Computed values

With transition-state theory on rev-vdW-DF2//r²SCAN+rVV10, we obtain for the reaction Ru(dmbd)(CO)3 → Ru(dmbd)(CO)2* + CO (Ru(dmbd)(CO)3 = tricarbonyl(2,3-dimethylbutadiene)ruthenium) on β-Si3N4(0001) with 6.0 OH and 6.0 NH per nm² (1.50 nm² cell, gas at 10 Pa) (remark: not checked against measurements; the slab has a lower form; with estimated vibrations) an Arrhenius-form activation energy for release of the gaseous product from the surface at 250 °C of 0.08 eV and a base-10 logarithm of the product desorption rate constant in s⁻¹ at 250 °C of 12.4.
With transition-state theory on r²SCAN+rVV10, we obtain for the reaction O-H* + Ru(EtCp)2 → O-Ru(EtCp)* + EtCpH (Ru(EtCp)2 = bis(ethylcyclopentadienyl)ruthenium) on amorphous Ta2O5 with 4.7 OH/nm² (1.27 nm² supercell, gas pressure 10 Pa) (remark: not checked against measurements; one patch of a glass that a learned potential made; the slab has a lower form) an Arrhenius-form activation energy for release of the gaseous product from the surface at 250 °C of 0.88 eV, a base-10 logarithm of the Arrhenius A factor for release of the gaseous product from the surface, in s⁻¹, at 250 °C of 19.6 and a base-10 logarithm of the product desorption rate constant in s⁻¹ at 250 °C of 11.2.
With transition-state theory on HSE06-D3(BJ)//r²SCAN+rVV10, we obtain for the reaction O-H* + HfCp2Cl2 → O-Hf(C5H5)2Cl* + HCl (HfCp2Cl2 = dichlorobis(cyclopentadienyl)hafnium) on amorphous WO3 with 4.1 OH per nm² (a model of tungsten's native oxide) (1.46 nm² cell, gas at 10 Pa) (remark: not checked against measurements; a structure isn't fully relaxed; one patch of a glass that a learned potential made) an Arrhenius-form activation energy for release of the gaseous product from the surface at 250 °C of 0.51 eV and a base-10 logarithm of the product desorption rate constant in s⁻¹ at 250 °C of 10.4.
With transition-state theory on HSE06-D3(BJ)//r²SCAN+rVV10, we obtain for the reaction O-H* + HfCp2Me2 → O-Hf(C5H5)2Me* + CH4 (HfCp2Me2 = bis(cyclopentadienyl)dimethylhafnium) at a full inhibitor layer of butanethiol (bound by BuSH + OH* → C4H9S* + H2O; 3.3 per nm²), less one molecule per cell, on amorphous HfO2 with 6.7 OH per nm² (1.19 nm² cell, gas at 10 Pa) (remark: not checked against measurements; one patch of a glass that a learned potential made; with estimated vibrations) an Arrhenius-form activation energy for release of the gaseous product from the surface at 250 °C of 0.02 eV and a base-10 logarithm of the product desorption rate constant in s⁻¹ at 250 °C of 12.8.
Calculations on the reaction [C6H6N]* + Mo(PhEt)2 → [C6H6N]Mo(PhEt)* + PhEt (Mo(PhEt)2 = bis(ethylbenzene)molybdenum) at a full inhibitor layer of aniline (bound by aniline → C6H6N* + ½ H2; 4.5 per nm²), less one molecule per cell, on bare TiN(100) (1.78 nm² cell, gas at 10 Pa) with transition-state theory on rev-vdW-DF2//r²SCAN+rVV10 (remark: not checked against measurements; with estimated vibrations) yield an Arrhenius-form activation energy for release of the gaseous product from the surface at 250 °C of 0.58 eV and a base-10 logarithm of the product desorption rate constant in s⁻¹ at 250 °C of 10.6.
With transition-state theory on rev-vdW-DF2//r²SCAN+rVV10, we obtain for the reaction C6H4N3* + H2O → benzotriazole + OH* at a full inhibitor layer of benzotriazole (bound by benzotriazole + OH* → C6H4N3* + H2O; 2.1 per nm²) on amorphous SiO2 with 4.1 OH/nm² (1.45 nm² supercell, gas pressure 10 Pa) (remark: r2SCAN+rVV10 missed its lab check on layers' densities and losses; one patch of a glass that a learned potential made; the slab has a lower form) an Arrhenius-form activation energy for release of the gaseous product from the surface at 250 °C of 0.58 eV and a base-10 logarithm of the product desorption rate constant in s⁻¹ at 250 °C of 11.2.
With transition-state theory on ωB97M-V//r²SCAN+rVV10, we obtain for the reaction O-H* + Ta(NMe2)5 → O-Ta(NMe2)4* + HNMe2 (Ta(NMe2)5 = pentakis(dimethylamido)tantalum) on amorphous Al2O3 with 7.2 OH/nm² (1.11 nm² supercell, gas pressure 10 Pa) (remark: not checked against measurements; one patch of a glass that a learned potential made; other bonds change too; the slab has a lower form) an Arrhenius-form activation energy for release of the gaseous product from the surface at 250 °C of 0.85 eV and a base-10 logarithm of the product desorption rate constant in s⁻¹ at 250 °C of 10.1.
With transition-state theory on rev-vdW-DF2//r²SCAN+rVV10, we obtain for the reaction [C2H5S]* + HfCl4 → Cl* + [C2H5S]HfCl3 at a full inhibitor layer of diethyl disulfide (bound by Et2S2 → 2 C2H5S*; 2.7 per nm²) on clean (110) facet of W (1.48 nm² supercell, gas pressure 10 Pa) (remark: not checked against measurements; with estimated vibrations) an Arrhenius-form activation energy for release of the gaseous product from the surface at 250 °C of 1.13 eV and a base-10 logarithm of the product desorption rate constant in s⁻¹ at 250 °C of 8.7.
Calculations on the reaction C3H9OSi* + H2 → C3H10OSi + H* at a full inhibitor layer of (dimethylamino)trimethylsilane (bound by SiMe3(NMe2) + H* → SiC3H9* + C2H7N; 2.7 per nm²) on OH-terminated a-MoO3 (4.1 OH/nm²) as a model for molybdenum native oxide (1.46 nm² supercell, gas pressure 10 Pa) with transition-state theory on r²SCAN+rVV10 (remark: this method missed its lab check on layers' densities and losses; one patch of a glass that a learned potential made) yield an Arrhenius-form activation energy for release of the gaseous product from the surface at 250 °C of 0.56 eV, a base-10 logarithm of the Arrhenius A factor for release of the gaseous product from the surface, in s⁻¹, at 250 °C of 17.5 and a base-10 logarithm of the product desorption rate constant in s⁻¹ at 250 °C of 12.2.
Calculations on the reaction O-H* + Hf(NEtMe)4 → O-Hf(NEtMe)3* + HNEtMe (Hf(NEtMe)4 = tetrakis(ethylmethylamido)hafnium) on OH-terminated wz-CoO(0001), 5.7 bridge-bonded OH per nm², a model for cobalt's native oxide (1.40 nm² supercell, gas pressure 10 Pa) with transition-state theory on r²SCAN+rVV10 (remark: not checked against measurements) yield an Arrhenius-form activation energy for release of the gaseous product from the surface at 250 °C of 0.60 eV, a base-10 logarithm of the Arrhenius A factor for release of the gaseous product from the surface, in s⁻¹, at 250 °C of 18.8 and a base-10 logarithm of the product desorption rate constant in s⁻¹ at 250 °C of 13.0.
With transition-state theory on optB88-vdW//r²SCAN+rVV10, we obtain for the reaction O-[C6H11]* + Ru(EtCp)2 → O-Ru(EtCp)* + [C6H11]EtCp (Ru(EtCp)2 = bis(ethylcyclopentadienyl)ruthenium) at a full inhibitor layer of 3-hexyne (bound by hexyne + H* → C6H11*; 2.7 per nm²) on amorphous TiO2 with 4.1 OH/nm² (1.46 nm² supercell, gas pressure 10 Pa) (remark: not checked against measurements; one patch of a glass that a learned potential made; the separated products may be too high; with estimated vibrations) an Arrhenius-form activation energy for release of the gaseous product from the surface at 250 °C of 1.32 eV and a base-10 logarithm of the product desorption rate constant in s⁻¹ at 250 °C of 4.2.
With transition-state theory on rev-vdW-DF2//r²SCAN+rVV10, we obtain for the reaction [C4H9S]* + Ru(tmm)(CO)3 → [C4H9S]Ru(tmm)(CO)2* + CO (Ru(tmm)(CO)3 = tricarbonyl(trimethylenemethane)ruthenium) at a full inhibitor layer of butanethiol (bound by BuSH → C4H9S* + ½ H2; 6.1 per nm²), less one molecule per cell, on clean (111) facet of Cu (1.48 nm² supercell, gas pressure 10 Pa) (remark: not checked against measurements; with estimated vibrations) an Arrhenius-form activation energy for release of the gaseous product from the surface at 250 °C of 0.47 eV and a base-10 logarithm of the product desorption rate constant in s⁻¹ at 250 °C of 9.5.